When CsMg4PAs2 (P4/mmm) (+1% biaxial strain in the (100) plane) is calculated with PBEsol (remark: doubtful), the mean electronic relative permittivity is 7.375 and the long-wavelength refractive index (mean over directions) is 2.716.